{"formula": "Ca3Pt3Ga8", "sg": "Immm", "xc": "r2SCAN", "mean imaginary dielectric constant ε₂ due to interband transitions at wavelengths of 800 to 2500 nm": 28}
{"formula": "Pd5PtZn6", "sg": "Immm", "xc": "r2SCAN", "mean imaginary dielectric constant ε₂ due to interband transitions at wavelengths of 800 to 2500 nm": 18}
{"formula": "TaTe3", "sg": "P2_1/m", "xc": "r2SCAN+rVV10", "mean imaginary dielectric constant ε₂ due to interband transitions at wavelengths of 800 to 2500 nm": 18}
{"formula": "Sc6Sn2CN", "sg": "P4/mmm", "xc": "r2SCAN", "mean imaginary dielectric constant ε₂ due to interband transitions at wavelengths of 800 to 2500 nm": 14}
{"formula": "Ti2TaRh3", "sg": "P4/mmm", "xc": "r2SCAN", "mean imaginary dielectric constant ε₂ due to interband transitions at wavelengths of 800 to 2500 nm": 38}
{"formula": "Ti2Pd3Pt3", "sg": "P6_3/mmc", "xc": "r2SCAN", "mean imaginary dielectric constant ε₂ due to interband transitions at wavelengths of 800 to 2500 nm": 29}
{"formula": "Hf4WZn3", "sg": "P4/mmm", "xc": "r2SCAN", "mean imaginary dielectric constant ε₂ due to interband transitions at wavelengths of 800 to 2500 nm": 31}
{"formula": "Sc8P3NSe3", "sg": "R-3m", "xc": "r2SCAN", "mean imaginary dielectric constant ε₂ due to interband transitions at wavelengths of 800 to 2500 nm": 12}
{"formula": "Ca2LaCBi", "sg": "P4/mmm", "xc": "r2SCAN+rVV10", "mean imaginary dielectric constant ε₂ due to interband transitions at wavelengths of 800 to 2500 nm": 5.9}
{"formula": "CoAgAl2", "sg": "P4/mmm", "xc": "r2SCAN", "mean imaginary dielectric constant ε₂ due to interband transitions at wavelengths of 800 to 2500 nm": 18}
{"formula": "LaMg8Sb6", "sg": "R-3", "xc": "r2SCAN+rVV10", "mean imaginary dielectric constant ε₂ due to interband transitions at wavelengths of 800 to 2500 nm": 2.9}
{"formula": "MgPd4Ag", "sg": "C2/m", "xc": "r2SCAN", "mean imaginary dielectric constant ε₂ due to interband transitions at wavelengths of 800 to 2500 nm": 32}
{"formula": "SrCa3Pt2", "sg": "Pmc2_1", "xc": "r2SCAN", "mean imaginary dielectric constant ε₂ due to interband transitions at wavelengths of 800 to 2500 nm": 32}
{"formula": "LaYbOs2Si2", "sg": "P4mm", "xc": "r2SCAN", "mean imaginary dielectric constant ε₂ due to interband transitions at wavelengths of 800 to 2500 nm": 23}
{"formula": "ScMn3B2", "sg": "P6/mmm", "xc": "r2SCAN", "mean imaginary dielectric constant ε₂ due to interband transitions at wavelengths of 800 to 2500 nm": 24}
{"formula": "V2WRu9", "sg": "R3m", "xc": "r2SCAN", "mean imaginary dielectric constant ε₂ due to interband transitions at wavelengths of 800 to 2500 nm": 83}